{"formula": "amorphous phase of In-Ga-Zn-O with 3:1:2 cation stoichiometry", "case": "In atom (bonded to 4 O; 3.80 Å from the defect) at an O vacancy (charge 0; the missing O was bonded to 3 In; nearest metals In at 1.3 Å, In at 1.9 Å, In at 2.6 Å, In at 3.6 Å and Zn at 3.8 Å)", "xc": "DFT (r2SCAN)", "remark": "such values missed their lab check, which had only other elements; a learned potential made the glass", "¹¹⁵In nuclear quadrupole coupling constant (C_Q) [MHz]": 255, "asymmetry parameter of the nuclear quadrupole interaction": 0.63}
{"formula": "amorphous Ta₂O₅ with 4.7 OH/nm²", "case": "reaction AcOH* → AcOH at a full inhibitor layer of acetic acid (bound by AcOH + OH* → C2H3O2* + H2O; 3.9 per nm²), 1.27 nm² supercell", "xc": "rev-vdW-DF2//r²SCAN+rVV10", "remark": "r2SCAN+rVV10 missed its lab check on layers' densities and losses; one patch of a glass that a learned potential made; the slab has a lower form", "ΔE_rxn (adsorbed products) [eV]": 0.33, "reaction energy to the separated products [eV]": 0.78, "energy required to desorb the gaseous product [eV]": 0.46}